Simulation summary

Crystal  Symmetry  System  Functional  Remark  Result
orthorhombic NaCuF$_{3}$  Pnma  (0 0 1) facet, 5.4 Å film  SOGGA  -  largest atomic spin magnetic moment 0.288 Bohr magnetons
monoclinic Ba$_{2}$ZnCdO$_{2}$S$_{2}$  Cm  -  BLYP  -  electron band mass 0.26 m₀
orthorhombic Ti$_{3}$MoC$_{3}$  Cmcm  -  r2SCAN  -  lattice parameter a 8.650 Å; lattice parameter b 8.427 Å; cell length c 4.322 Å; density 5.810 g/cm³; average nearest-neighbor distance 2.093 Å; minimum atomic pair distance r$_{min}$ 2.061 Å
monoclinic SrMgCuF$_{8}$  Cm  -  PBEsol  -  Mg–neighbour distance averaged over the 6 closest atoms 2.123 Å; Sr–neighbour distance averaged over the 6 closest atoms 2.460 Å
orthorhombic Sr$_{2}$PdO$_{4}$  Pbam  (0 1 0) facet, 4.9 Å film  PBEsol  -  ionisation energy 3.56 eV
orthorhombic BaCaAg$_{2}$SeTeF$_{2}$  Imm2  -  SevenNet-l3i5 (machine-learned potential)  -  bulk modulus B$_{0}$ 44 GPa
rhombohedral In$_{2}$TeSe  R$\bar{3}$m  (11$\bar{2}$0) facet, 8.5 Å film  PBEsol  -  DOS within ~0.2 eV of E$_{F}$ 0.265 states/eV per atom
Sc$_{2}$InS  -  (11$\bar{2}$0) slab, about 9 Å thick (on the ordered crystal's own axes), with O for the outermost S  PBEsol  -  average nearest-neighbor distance 2.428 Å; thickness between the outermost atoms 6.766 Å; d$_{NN}$ between a substituted site and the rest of the film 2.072 Å
rhombohedral Zr$_{2}$B  R3m  (11$\bar{2}$0) facet, 7.9 Å film  HSE06  doubtful: the cells may differ in a second way, such as a distortion that only some of them made, so their differences needn't come from the stated change  DOS within ~0.2 eV of E$_{F}$ 0.759 states/eV per atom
hexagonal CaYNi$_{2}$As$_{2}$  P6$_{3}$/mmc  neutral vacancy on the yttrium sublattice, 36-atom cell  HSE06  -  DOS within ~0.4 eV of E$_{F}$ 0.370 states/eV per atom
trigonal NbWTe4  No. 164  neutral point defect V(Te) (site 4 of 4), 48-atom cell, from the pure elements  mBEEF  doubtful: it includes the strain energy of another functional's geometry  formation energy 1.39 eV
VSn3S8  R-3m  Te substituting for S (next to 3 Sn), 1 in 16  PBEsol+DMFT  -  long-time d-shell moment in the paramagnet (maximum over sites) 1.312 Bohr magnetons; largest instantaneous d-shell moment m$_{inst}$ 2.063 Bohr magnetons
Zn4SiGe3O12  R3  -  rigid-ion Morse (force field)  -  bulk modulus B$_{0}$ 237 GPa
orthorhombic AgCu$_{5}$  Amm2  -  HISS  -  calculated bandgap energy 0.00 eV
PtSiS  -  (100) slab, about 9 Å thick, with O for the outermost S  HSE06  -  calculated direct band gap 1.002 eV
Cr2GaC MAX phase  P63/mmc  Be substituting for Ga, 1 in 8  r2SCAN  -  DOS within ~0.4 eV of E$_{F}$ 0.755 states/eV per atom